Computed values

| formula | symmetry | case | theory | remark | formation energy E_f [eV] |
|---|---|---|---|---|---|
| hexagonal SrPd₅ | P6/mmm | neutral Pd vacancy (6-fold site), 36-atom cell, Pd-rich | LDA | - | 1.03 |
| monoclinic TiPtSi₂ | Pm | neutral Pt vacancy (next to 4 Pt and 6 Si), 32-atom cell, from the pure elements | PET-OMAD-S (machine-learned potential) | - | 1.99 |
| Pb3O4 | P42/mbc | neutral Pb vacancy (3-fold site), 28-atom cell, O-rich | MACE-MPA-0 (machine-learned potential) | - | 1.46 |
| tetragonal Ir₃Rh | I4/mmm | neutral Rh vacancy, 32-atom cell, Rh-rich | PBEsol | - | 1.94 |
| Sc4InN5 | R-3m | neutral O interstitial, 30-atom cell, from the pure elements | LDA | doubtful: it includes the strain energy of another functional's geometry | -0.78 |
| orthorhombic Al₂Se₂ClBr | Pmm2 | neutral Se-on-Cl antisite, under -1.2% of biaxial strain in the (001) plane (on the ordered crystal's own axes), 24-atom cell, from the pure elements | MACE-MPA-0+D3(BJ) (machine-learned potential) | - | 1.87 |
| Li2TaNbO6 | R3 | neutral O vacancy (site 2 of 2), 40-atom cell, from the pure elements | BLYP | doubtful: it includes the strain energy of another functional's geometry | 6.21 |
| zinc-blende SiGe | - | neutral F at an interstitial site, 32-atom cell, Si-rich | LDA | doubtful: it includes the strain energy of another functional's geometry | -1.90 |